{"formula": "HfN", "sg": "Fm-3m", "case": "Zn substituting for Hf (Zn_Hf), chemical-potential range limited by precipitation of the pure elements or by vacancies forming spontaneously, without other compounds as competing phases", "xc": "RPBE on r2SCAN geometries", "remark": "not checked against measurements", "Zn impurity formation energy in the Hf-rich limit, referenced to bulk Zn [eV]": 2.74, "Zn impurity formation energy in the N-rich limit, referenced to bulk Zn [eV]": 1.97}
{"formula": "OSG (SiCOH) with two methyl groups per three Si atoms (modeled as Si27C18O45H54)", "case": "one NH3 molecule, lowest-energy interstitial site of one cell, centre 2.29 Å from the nearest pristine host atom, shortest contact with the host N···Si 2.03 Å", "xc": "r2SCAN+rVV10", "remark": "not checked against measurements; the glass is a bond-switching model", "binding energy of the dissolved species in the host (free gas as zero, negative if bound) [eV]": -0.51, "ZPE term in the dissolution energy [eV]": 0.16}
{"formula": "amorphous sp²-bonded BN", "case": "one N2 molecule, at one cell's lowest site, centred 2.8 Å from the nearest atom of the undisturbed glass, closest contact N to B 2.72 Å", "xc": "rev-vdW-DF2 on r2SCAN+rVV10 geometries", "remark": "not checked against measurements; the glass is a bond-switching model; for the intact gas, which may also react with the glass", "binding energy of the dissolved species in the host (free gas as zero, negative if bound) [eV]": -0.07}
{"formula": "WSi2", "sg": "I4/mmm", "case": "Ti substituting for Si (Ti_Si), chemical-potential range limited by precipitation of the pure elements or by vacancies forming spontaneously, without other compounds as competing phases", "xc": "r²SCAN", "remark": "not checked against measurements; may not be converged with the cell's size", "Ti impurity formation energy in the W-rich limit, referenced to bulk Ti [eV]": 0.43, "Ti impurity formation energy in the Si-rich limit, referenced to bulk Ti [eV]": 0.89}
{"formula": "amorphous SiO2 with one added V atom", "case": "charge q = +2, E_F − E_VBM = E_g/2, mean of the per-cell minimum-energy sites", "xc": "PBEsol on r2SCAN geometries", "remark": "not checked against measurements; a learned potential made the glass", "solution energy relative to bulk V [eV]": 3.18, "insertion energy relative to an isolated V atom [eV]": -2.79}
{"formula": "TiSi2", "sg": "Fddd", "case": "In substituting for Si (In_Si), chemical-potential range limited by precipitation of the pure elements or by vacancies forming spontaneously, without other compounds as competing phases", "xc": "RPBE on r2SCAN geometries", "remark": "not checked against measurements", "In impurity formation energy in the Ti-rich limit, referenced to bulk In [eV]": 1.11, "In impurity formation energy in the Si-rich limit, referenced to bulk In [eV]": 1.89}
{"formula": "added Li atom in a-In2O3", "case": "charge q = +1, E_F − E_VBM = E_g/2, mean of the per-cell minimum-energy sites", "xc": "PBEsol on r2SCAN geometries", "remark": "not checked against measurements; a learned potential made the glass", "solution energy relative to bulk Li [eV]": -3.47, "insertion energy relative to an isolated Li atom [eV]": -5.15}
{"formula": "amorphous SiO2 of low density", "case": "one HF molecule, at one cell's lowest site, centred 2.63 Å from the nearest atom of the undisturbed glass, closest contact H to O 1.71 Å", "xc": "PBE0-D3(BJ) on r2SCAN+rVV10 geometries", "remark": "not checked against measurements; the glass is a bond-switching model", "binding energy of the dissolved species in the host (free gas as zero, negative if bound) [eV]": -0.41}